compound & system & method & remark & initial-state O 1s core-level binding energy shift relative to the O average in the defect-free film [eV] & initial-state chemical shift of the O 1s XPS binding energy from the same atom's defect-free value [eV] \\
\hline
amorphous InGaZnO$_4$ & O atom (bonded to 2 In and 1 Ga; 3.04 Å from the defect) at interstitial H (charge +1; as a hydroxyl; nearest metals In at 2.6 Å, Ga at 2.7 Å, Zn at 2.7 Å, Zn at 2.8 Å and Ga at 3.0 Å) & r²SCAN & not checked against measurements; a learned potential made the glass; without the cell's charged background, about 0.2 eV higher per unit of positive charge; with the core hole its sign may differ & 0.04 & 0.03 \\